DFT results

r2SCAN+rVV10 gives MnIn31As31Te (space group R3m) a computed band gap of 0.15 eV.
r2SCAN gives K2Ir2PtGe3 (space group Cmcm) a bulk modulus K of 48 GPa.
BEEF-vdW, on RPBE's structures predicts that Ni7RhAs7Se8S(1 0 0) surface (space group P1) has an E_ads(H) from BEEF-vdW of 0.34 eV, an E_ads(S) from BEEF-vdW of 0.25 eV and an E_ads(H) − E_ads(S) (BEEF-vdW) of 0.09 eV.
r2SCAN+rVV10 predicts that Na12Ag3GaCl16 (space group Im-3m) has a net magnetization of 0.00 μ_B/atom.